* clean Mo(110), surface Mo atom (bonded to 10 Mo, and to C of the adsorbate; 0.2 Å above the adsorbate-free surface's top heavy atom) beside reacted thiophene (rearranged), θ = 0.89 nm⁻²: r2SCAN+rVV10 (remark: other products may be lower) min. Mo-Mo bond distance 2.72 Å, maximum bond distance r_max(Mo–Mo) 3.20 Å, surface–adsorbate Mo–C bond length 2.20 Å
* RuAl (Pm-3m), vacancy-assisted W migration, substitutional on the Al site, paired with V_Al: optB86b-vdW on r2SCAN geometries (remark: not checked against measurements; activation energies built on it missed their lab check) 3D migration barrier 4.26 eV, peak energy of the highest impurity–vacancy exchange step, measured from the most strongly bound impurity–vacancy pair 4.26 eV
* electron attachment to an isolated Rh(SiH3)(CO)3 molecule with dissociation into neutral Rh(CO)3 and the SiH3⁻ anion: B2GP-PLYP-D3(BJ)//ωB97X-D3(BJ) (remark: not checked against measurements) thermochemical threshold Eth(0 K) 1.71 eV
* ferroelectric orthorhombic HfO2, interstitial O (O_i), charge +1, spin 1/2, about C1 symmetry, nucleus: Hf with 7 O at 2.03 to 2.25 Å, 4.56 Å from the atom with the most spin: hybrid DFT (HSE06) (remark: this charge is never the stable one; the electron may be partly the host's own) integrated spin magnetization in the atom's Voronoi volume 0.002 electrons, Nd↑ − Nd↓ in the atom's PAW sphere 0.001 electrons